Computed values

According to ωB97M-V/C-PCM//B3LYP-D4, the aqueous oxidation of the Si-Si bond of SiH(OSiH3)2-SiH3 (a cluster model of silicon's native oxide) by H2SO5 (3 further explicit waters, etchant at 1 mol/L, its parts already together, one-step oxidation) (remark: this method missed its lab check) has a ΔG‡ at 25 °C (maximum rise in G from the reactants or any prior minimum) of 102.4 kJ mol⁻¹ and a log10 of the pseudo-first-order Eyring rate constant per bond in s⁻¹ at 25 °C and 1 mol/L preassociated etchant of -5.1.
According to LC-ωPBE-D3(BJ)/SMD//B3LYP-D4, the wet-chemical oxidation by aqueous AcOOH of the Si-C bond of SiF₃-CH₂SiH₃, a cluster representing SiC or SiCO (3 further explicit waters, etchant at 1 mol/L, multistep oxidation) (remark: this method missed its lab check) has a ΔG‡ at 25 °C (maximum rise in G from the reactants or any prior minimum) of 147.3 kJ mol⁻¹ and a decadic logarithm of the Eyring–Polanyi rate per bond in s⁻¹ at 25 °C with etchant at 1 mol dm⁻³ of -13.0.
According to ωB97M-V/C-PCM//B3LYP-D4, aqueous Al-Sb scission with HCl as the etching species (AlCl₂(H₂O)-SbH₂ cluster for AlSb) (3 further explicit waters, etchant at 1 mol/L, its parts already together, direct path with no adduct) (remark: this method missed its lab check; the metal has fewer neighbors than in many solids, so may react far more easily than its film; the metal may hold too few waters; ωB97M-V's barriers on metals are below measured ones) has a ΔG‡ at 25 °C (maximum rise in G from the reactants or any prior minimum) of 57.9 kJ mol⁻¹ and a log10 of the pseudo-first-order Eyring rate constant per bond in s⁻¹ at 25 °C and 1 mol/L preassociated etchant of 2.7.
At the r²SCAN-D4/SMD//B3LYP-D4 level, Si-Si bond cleavage in SiH₂(SiH₃)-SiH₃ (a cluster model of silicon) by HF₂⁻ in aqueous solution (6 further explicit waters, etchant at 1 mol/L, associative path) (remark: this method missed its lab check; rough, as its top isn't a saddle) shows a ΔG‡ at 25 °C (maximum rise in G from the reactants or any prior minimum) of 119.6 kJ mol⁻¹ and a decadic logarithm of the Eyring–Polanyi rate per bond in s⁻¹ at 25 °C with etchant at 1 mol dm⁻³ of -8.2.
According to ωB97M-V/SMD//B3LYP-D4, the aqueous cleavage of the Si-O bond of SiF3-OSiH3 (a cluster model of SiO2) by H3PO4 (1 further explicit water, etchant at 1 mol/L, an alternative to the lowest path found, associative path) (remark: this method missed its lab check) has a ΔG‡ at 25 °C (maximum rise in G from the reactants or any prior minimum) of 57.4 kJ mol⁻¹.
According to r²SCAN-D4/SMD//B3LYP-D4, the aqueous cleavage of the Ti-O bond of TiF3-OTi(OH)3 (a cluster model of TiO2) by HF2⁻ (3 further explicit waters, etchant at 1 mol/L, a second alternative to the lowest path found, a path on which the metal first binds the new group) (remark: this method missed its lab check; the metal has fewer neighbors than in many solids, so may react far more easily than its film; the metal may hold too few waters; ωB97M-V's barriers on metals are below measured ones; forms with a further bridge, which can be much lower, were left out) has a ΔG‡ at 25 °C (maximum rise in G from the reactants or any prior minimum) of 77.1 kJ mol⁻¹.
According to PBE0-D3(BJ)/SMD//B3LYP-D4, Si-O bond breaking by aqueous HF/HCl etchant in the Si(CH₃)(OH)₂-OSi(OH)₃ cluster model of low-k carbon-doped oxide (3 further explicit waters, etchant at 1 mol/L, its parts already together, associative path) (remark: this method missed its lab check) has a ΔG‡ at 25 °C (maximum rise in G from the reactants or any prior minimum) of 47.1 kJ mol⁻¹ and a log10 of the pseudo-first-order Eyring rate constant per bond in s⁻¹ at 25 °C and 1 mol/L preassociated etchant of 4.5.
According to ωB97M-V/SMD//B3LYP-D4, aqueous Ta-O scission with HF as the etching species (TaO(OH)₂-OTaO(OH)₂ cluster for Ta₂O₅) (6 further explicit waters, etchant at 1 mol/L, a path on which the metal first binds the new group) (remark: this method missed its lab check; the metal has fewer neighbors than in many solids, so may react far more easily than its film; the metal may hold too few waters; ωB97M-V's barriers on metals are below measured ones; forms with a further bridge, which can be much lower, were left out) has a ΔG‡ at 25 °C (maximum rise in G from the reactants or any prior minimum) of 62.6 kJ mol⁻¹ and a decadic logarithm of the Eyring–Polanyi rate per bond in s⁻¹ at 25 °C with etchant at 1 mol dm⁻³ of 1.8.
At the ωB97M-V/C-PCM//B3LYP-D4 level, HF-induced splitting of SiF₃-NHSi(CH₃)₃ (SiCN model cluster) at its Si–N bond with H₃O⁺ as co-reactant under aqueous conditions (3 further explicit waters, etchant at 1 mol/L, its parts already together, an alternative to the lowest path found, associative path) (remark: this method missed its lab check; rough, as a constrained structure stands in for a saddle; ωB97M-V's Si-N barriers are far below those from measured etch rates) shows a ΔG‡ at 25 °C (maximum rise in G from the reactants or any prior minimum) of 100.2 kJ mol⁻¹.
At the r²SCAN-D4/SMD//B3LYP-D4 level, the aqueous cleavage of the Ge-Si bond of GeH2(OH)-SiH3 (a cluster model of SiGe) by HF2⁻ with NH4⁺ (3 further explicit waters, etchant at 1 mol/L, its parts already together, an alternative to the lowest path found, associative path) (remark: this method missed its lab check; rough, as a constrained structure stands in for a saddle; ωB97M-V's barriers for Ge and SiGe are far above those from measured etch rates) shows a ΔG‡ at 25 °C (maximum rise in G from the reactants or any prior minimum) of 147.8 kJ mol⁻¹.
According to r²SCAN-D4/SMD//B3LYP-D4, the aqueous oxidation of the Si-Si bond of SiH2(OH)-SiH2BH3⁻ (a cluster model of boron-doped silicon) by peracetic acid (3 further explicit waters, etchant at 1 mol/L, a second alternative to the lowest path found, one-step oxidation) (remark: this method missed its lab check) has a ΔG‡ at 25 °C (maximum rise in G from the reactants or any prior minimum) of 49.1 kJ mol⁻¹.
At the LC-ωPBE-D3(BJ)/SMD//B3LYP-D4 level, the aqueous cleavage of the Ge-Si bond of Ge(OH)-Si at a corner of a ten-atom cage cut from silicon and capped with H, as on a (111) face, with Si elsewhere (a cluster model of SiGe) by F⁻ (3 further explicit waters, etchant at 1 mol/L, an alternative to the lowest path found, associative path) (remark: this method missed its lab check; ωB97M-V's barriers for Ge and SiGe are far above those from measured etch rates) shows a ΔG‡ at 25 °C (maximum rise in G from the reactants or any prior minimum) of 171.7 kJ mol⁻¹.